CsKGe2Bi2 in P3m1, trigonal by PET-OMat-S (machine-learned potential) => Hill-averaged shear modulus GH 10.10 GPa, Hill-averaged Young's modulus 25.76 GPa, elastic constant C11 31.50 GPa, elastic constant C12 12.07 GPa, elastic constant C13 13.41 GPa, elastic constant C33 31.38 GPa